Simulation summary

Q: What does PBEsol give for the Mo impurity on the (111) surface of Cu [Fm-3m, cubic] (molybdenum adatom at a terrace site, coverage of one atom per 7.6 Å of step, on unreconstructed vicinal (332) with terraces of width 11.7 Å and close-packed B steps exposing triangular microfacets)?
A: The z − z(unrelaxed terrace) is 1.90 Å and the shortest molybdenum-copper distance is 2.44 Å.